Calculated properties

Formula & Space group & Functional & Result \\
\hline
scandium indium nitride Sc$_{5}$InN$_{6}$ & C2/m & PET-OMat-S (machine-learned potential) & shear modulus (Hill average) 130.1 GPa; Young's modulus (Hill average) 316.8 GPa \\
ordered Hf$_{0.75}$Zr$_{0.25}$O$_{2}$ & P1 & MACE-MPA-0 (machine-learned potential) & shear modulus (Hill average) 88.56 GPa; Young's modulus (Hill average) 231.7 GPa; highest zone-centre vibration of the computed cell 711.5 cm⁻¹; energy of mixing from HfO2 and ZrO2 in the P21/c structure 1.253 meV/atom; Poisson's ratio (Hill average) 0.308; longitudinal speed of sound in a polycrystal 6.032 km/s \\
PdPt3 & Pm-3m & GGA-PBE & shear modulus (Hill average) 62.26 GPa; Young's modulus (Hill average) 171.0 GPa; Poisson's ratio (Hill average) 0.374; longitudinal speed of sound in a polycrystal 4.085 km/s; transverse speed of sound in a polycrystal 1.835 km/s; elastic Debye temperature 247.0 K \\
Ba$_{2}$LaSbO$_{6}$ & C2/m & PBE+D3(BJ) & shear modulus (Hill average) 32.02 GPa; Young's modulus (Hill average) 88.00 GPa; Poisson's ratio (Hill average) 0.374; longitudinal speed of sound in a polycrystal 5.009 km/s; transverse speed of sound in a polycrystal 2.245 km/s \\